| Formula | Case | Theory | Remark | Core-level Ir 4f7/2 binding energy (from the Fermi level, calibrated to one measured line) [eV] | Core-level Ir 4f7/2 binding-energy shift (relative to the substrate's own line) [eV] |
|---|---|---|---|---|---|
| clean Ir(111) surface | surface Ir atom (bonded to 9 Ir, and to Si of the adsorbate; 0.1 Å above the adsorbate-free surface's top heavy atom) beside reacted trisilylamine (split into H3NSi3 (on Ir) and 6 × H (on Ir)), adsorbed at an areal density of 0.98/nm² | PBEsol ΔSCF on r2SCAN+rVV10 geometries | its lab check passed, but had no case like this; other products may be lower | 60.45 | -0.36 |